## amorphous In-Ga-Zn oxide (In:Ga:Zn = 3:1:2), In atom (bonded to 6 O; to 5 O without the defect; 2.70 Å from the defect) at interstitial H (charge -1; as a hydroxyl; nearest metals Ga at 2.6 Å, In at 2.7 Å, In at 2.7 Å, Zn at 2.8 Å and Zn at 2.8 Å)
LAK on r²SCAN geometries results
remark: such values missed their lab check, which had only other elements; a learned potential made the glass; metals trap two of the electrons, and in HSE06 such forms are almost never as stable as charge +1; includes a lasting rearrangement of the glass
quadrupole coupling C_Q of ¹¹⁵In: -157 MHz

## amorphous In-Ga-Zn-O (In:Ga:Zn = 5:1:3), In atom (bonded to 6 O at 2.16 to 2.23 Å), undefected host, quenched structure no. 5
r²SCAN with semicore states results
remark: such values missed their lab check, which had only other elements; a learned potential made the glass
quadrupole coupling C_Q of ¹¹⁵In: 117 MHz

## amorphous In-Ga-Zn-O (In:Ga:Zn = 1:1:4), In atom (bonded to 4 O; 3.53 Å from the defect) at an O vacancy holding two H (charge +2; as one H on metal and a hydroxyl; the missing O was bonded to 1 In, 1 Ga and 2 Zn; nearest metals Ga at 1.9 Å, Zn at 2.0 Å, In at 2.6 Å, Ga at 3.3 Å and Zn at 3.5 Å)
HSE06 on r²SCAN geometries results
remark: such values missed their lab check, which had only other elements; a learned potential made the glass; the structure isn't a minimum in HSE06
quadrupole coupling C_Q of ¹¹⁵In: -187 MHz

## amorphous-phase In2O3, In atom (bonded to 5 O; 3.72 Å from the defect) at interstitial H (charge +1; as a hydroxyl; nearest metals In at 2.5 Å, In at 2.6 Å, In at 2.7 Å, In at 2.8 Å and In at 2.9 Å)
HSE06 on r²SCAN geometries results
remark: such values missed their lab check, which had only other elements; a learned potential made the glass
quadrupole coupling C_Q of ¹¹⁵In: 232 MHz

## amorphous InZnO_x (In/Zn = 1/3), In atom (bonded to 5 O and 1 H; to 6 O without the defect; 2.20 Å from the defect) at an O vacancy holding one H (charge +1; as H on metal; the missing O was bonded to 1 In and 3 Zn; nearest metals Zn at 1.7 Å, Zn at 2.2 Å, In at 2.2 Å, Zn at 2.5 Å and Zn at 3.2 Å)
LAK on r²SCAN geometries results
remark: such values missed their lab check, which had only other elements; a learned potential made the glass; the sign means little, as η is near 1
quadrupole coupling C_Q of ¹¹⁵In: 220 MHz

## amorphous InZnO_x (In/Zn = 5/1), In atom (bonded to 6 O at 2.12 to 2.37 Å) (the higher in coupling of 2 such), undefected host, quenched structure no. 4
r²SCAN with semicore states results
remark: such values missed their lab check, which had only other elements; a learned potential made the glass
quadrupole coupling C_Q of ¹¹⁵In: -81 MHz

## amorphous In-Ga-Zn-O (In:Ga:Zn = 2:1:2), In atom (bonded to 5 O; 3.70 Å from the defect) at an O vacancy (charge 0; the missing O was bonded to 2 In, 1 Ga and 1 Zn; nearest metals Zn at 1.5 Å, Ga at 1.6 Å, In at 2.7 Å, In at 2.7 Å and Zn at 3.2 Å)
LAK on r²SCAN geometries results
remark: such values missed their lab check, which had only other elements; a learned potential made the glass
quadrupole coupling C_Q of ¹¹⁵In: 201 MHz

## amorphous InGaZnO4 of low density (4.75 g/cm³), In atom (with a share of the trapped electrons; neighbours O at 2.14, 2.16 and 2.18 Å; nearest metal In at 2.96 Å; 3.56 Å from the defect) at interstitial H (charge -1; as a hydroxyl; nearest metals In at 2.5 Å, Zn at 2.7 Å, Zn at 2.7 Å, In at 3.6 Å and Ga at 3.6 Å)
r2SCAN results
remark: such values missed their lab check, which had only other elements; a learned potential made the glass; metals trap two of the electrons, and in HSE06 such forms are almost never as stable as charge +1
quadrupole coupling C_Q of ¹¹⁵In: -200 MHz
field-gradient asymmetry η: 0.72

## amorphous In-Ga-Zn-O (In:Ga:Zn = 10:1:1), In atom (bonded to 6 O; 3.59 Å from the defect) at an O vacancy holding two H (charge 0; as two H on metals; the missing O was bonded to 2 In and 1 Ga; nearest metals In at 1.8 Å, In at 2.1 Å, Ga at 2.9 Å, In at 3.2 Å and In at 3.5 Å)
r2SCAN results
remark: such values missed their lab check, which had only other elements; a learned potential made the glass
quadrupole coupling C_Q of ¹¹⁵In: 150 MHz
field-gradient asymmetry η: 0.79

## amorphous InGaO_x (In/Ga = 1/2), In atom (bonded to 5 O; 3.80 Å from the defect) at an O vacancy (charge +2; the missing O was bonded to 2 In and 2 Ga; nearest metals Ga at 2.3 Å, In at 2.4 Å, Ga at 2.4 Å, In at 2.4 Å and Ga at 3.3 Å)
LAK on r²SCAN geometries results
remark: such values missed their lab check, which had only other elements; a learned potential made the glass
quadrupole coupling C_Q of ¹¹⁵In: -78 MHz

## amorphous In-Ga oxide (In:Ga = 1:1), In atom (bonded to 5 O; 2.58 Å from the defect) at interstitial H (charge -1; as a hydroxyl; nearest metals Ga at 2.3 Å, Ga at 2.6 Å, In at 2.6 Å, Ga at 2.7 Å and In at 2.7 Å)
HSE06 on r²SCAN geometries results
remark: such values missed their lab check, which had only other elements; a learned potential made the glass; metals trap two of the electrons, and in HSE06 such forms are almost never as stable as charge +1; includes a lasting rearrangement of the glass
quadrupole coupling C_Q of ¹¹⁵In: -189 MHz

## amorphous InGaO_x (In/Ga = 3/1), In atom (bonded to 5 O; 3.56 Å from the defect) at an O vacancy holding two H (charge +2; as one H on metal and a hydroxyl; the missing O was bonded to 3 In and 1 Ga; nearest metals In at 2.1 Å, Ga at 2.2 Å, In at 2.2 Å, In at 2.5 Å and In at 3.4 Å)
LAK on r²SCAN geometries results
remark: such values missed their lab check, which had only other elements; a learned potential made the glass
quadrupole coupling C_Q of ¹¹⁵In: -273 MHz

## amorphous In-Ga-Zn-O (In:Ga:Zn = 3:2:1), In atom (bonded to 5 O at 2.01 to 2.35 Å), undefected host, quenched structure no. 4
r²SCAN with semicore states results
remark: such values missed their lab check, which had only other elements; a learned potential made the glass
quadrupole coupling C_Q of ¹¹⁵In: 77 MHz

## amorphous In-Ga-Zn-O (In:Ga:Zn = 1:4:1), In atom (bonded to 6 O at 2.06 to 2.45 Å), undefected host, quenched structure no. 7
LAK on r²SCAN geometries results
remark: such values missed their lab check, which had only other elements; a learned potential made the glass
quadrupole coupling C_Q of ¹¹⁵In: 249 MHz

## amorphous In-Ga oxide (In:Ga = 2:1), In atom (bonded to 6 O; 3.77 Å from the defect) at an O vacancy (charge +2; the missing O was bonded to 2 In and 1 Ga; nearest metals Ga at 2.0 Å, In at 2.3 Å, In at 2.5 Å, Ga at 2.7 Å and In at 3.0 Å)
HSE06 on r²SCAN geometries results
remark: such values missed their lab check, which had only other elements; a learned potential made the glass
quadrupole coupling C_Q of ¹¹⁵In: 294 MHz

## amorphous In-Ga-Zn-O (In:Ga:Zn = 4:1:1), In atom (bonded to 5 O; 3.77 Å from the defect) at an O vacancy with one H 2.9 Å away (charge -1; as H on metal; the missing O was bonded to 3 In and 1 Zn; the metals nearest to the vacant site are In at 1.9 Å, In at 2.1 Å, Zn at 2.2 Å, In at 2.2 Å and In at 3.6 Å)
HSE06 on r²SCAN geometries results
remark: such values missed their lab check, which had only other elements; a learned potential made the glass; it may ionize in a larger cell; metals trap two of the electrons, and in HSE06 such forms are almost never as stable as charge +1; the sign means little, as η is near 1
quadrupole coupling C_Q of ¹¹⁵In: -192 MHz

## amorphous In-Ga-Zn-O (In:Ga:Zn = 1:3:2), In atom (bonded to 6 O at 2.10 to 2.38 Å), undefected host, quenched structure no. 8
r²SCAN with semicore states results
remark: such values missed their lab check, which had only other elements; a learned potential made the glass
quadrupole coupling C_Q of ¹¹⁵In: -163 MHz

## amorphous In-Ga-Zn oxide (In:Ga:Zn = 1:2:1), In atom (with a share of the trapped electrons; neighbours O at 2.16, 2.24, 2.26, 2.48 and 2.49 Å; nearest metal Ga at 2.72 Å; 2.92 Å from the defect) at interstitial H (charge -1; as a hydroxyl; nearest metals Ga at 2.3 Å, Ga at 2.4 Å, In at 2.5 Å, Ga at 2.6 Å and In at 2.9 Å)
HSE06 on r²SCAN geometries results
remark: such values missed their lab check, which had only other elements; a learned potential made the glass; metals trap two of the electrons, and in HSE06 such forms are almost never as stable as charge +1; includes a lasting rearrangement of the glass
quadrupole coupling C_Q of ¹¹⁵In: -281 MHz
field-gradient asymmetry η: 0.22

## amorphous In-Ga-Zn oxide (In:Ga:Zn = 2:3:1), In atom (with a share of the trapped electrons; neighbours O at 2.13, 2.14, 2.17 and 2.19 Å; nearest metal In at 2.72 Å; 1.77 Å from the defect) at an O vacancy (charge 0; the missing O was bonded to 3 In; nearest metals In at 1.8 Å, In at 2.0 Å, In at 2.5 Å, Zn at 3.4 Å and Ga at 3.5 Å)
r2SCAN results
remark: such values missed their lab check, which had only other elements; a learned potential made the glass
quadrupole coupling C_Q of ¹¹⁵In: 267 MHz
field-gradient asymmetry η: 0.19

## amorphous In-Ga-Zn-O (In:Ga:Zn = 3:1:1), In atom (neighbours O at 2.07, 2.08, 2.10, 2.13 and 2.23 Å; nearest metal Zn at 3.05 Å; 2.74 Å from the defect) at interstitial H (charge +1; as a hydroxyl; nearest metals In at 2.6 Å, Ga at 2.7 Å, In at 2.7 Å, In at 2.9 Å and In at 3.0 Å)
LAK on r²SCAN geometries results
remark: such values missed their lab check, which had only other elements; a learned potential made the glass
quadrupole coupling C_Q of ¹¹⁵In: -228 MHz
field-gradient asymmetry η: 0.65

## amorphous InZnO_x (In/Zn = 2/1), In atom (bonded to 5 O; 3.64 Å from the defect) at an O vacancy with one H 4.4 Å away (charge -1; as H on metal; the missing O was bonded to 2 In and 2 Zn; the metals nearest to the vacant site are In at 1.8 Å, In at 2.0 Å, Zn at 2.2 Å, Zn at 3.2 Å and In at 3.5 Å)
LAK on r²SCAN geometries results
remark: such values missed their lab check, which had only other elements; a learned potential made the glass; the structure isn't a minimum in HSE06; it may ionize in a larger cell; metals trap two of the electrons, and in HSE06 such forms are almost never as stable as charge +1
quadrupole coupling C_Q of ¹¹⁵In: -246 MHz

## amorphous InZnO_x (In/Zn = 1/1), In atom (bonded to 6 O; 3.71 Å from the defect) at an O vacancy (charge +2; the missing O was bonded to 2 In and 2 Zn; nearest metals Zn at 2.1 Å, In at 2.3 Å, Zn at 2.5 Å, In at 3.0 Å and In at 3.6 Å)
r2SCAN results
remark: such values missed their lab check, which had only other elements; a learned potential made the glass; includes a lasting rearrangement of the glass
quadrupole coupling C_Q of ¹¹⁵In: 157 MHz
field-gradient asymmetry η: 0.83

## amorphous In-Ga-Zn-O (In:Ga:Zn = 2:1:1), In atom (bonded to 6 O at 2.03 to 2.42 Å), undefected host, quenched structure no. 8
LAK on r²SCAN geometries results
remark: such values missed their lab check, which had only other elements; a learned potential made the glass; the sign means little, as η is near 1
quadrupole coupling C_Q of ¹¹⁵In: -342 MHz

## amorphous In-Ga-Zn-O (In:Ga:Zn = 2:1:3), In atom (bonded to 5 O; to 6 O without the defect; 2.34 Å from the defect) at an O vacancy (charge 0; the missing O was bonded to 3 In and 1 Zn; nearest metals In at 2.2 Å, In at 2.3 Å, Zn at 2.4 Å, Zn at 3.2 Å and Zn at 3.2 Å)
HSE06 on r²SCAN geometries results
remark: such values missed their lab check, which had only other elements; a learned potential made the glass; it may ionize in a larger cell; includes a lasting rearrangement of the glass
quadrupole coupling C_Q of ¹¹⁵In: -256 MHz